Computed values

CaB2C2 [I4/mcm, #140] by an NMR calculation (GIPAW in r²SCAN-L) => carbon-13 NMR shielding span (σ33 − σ11) 204.9 ppm